First-principles data

[r²SCAN] amorphous InGaZnO4, O atom (bonded to 2 In, 1 Ga and 1 Zn at 1.94 to 2.32 Å), defect-free, quenched sample 1 (remark: such values missed their lab check; a learned potential made the glass): ¹⁷O QCC (C_Q) = -3.26 MHz, quadrupole asymmetry parameter η = 0.20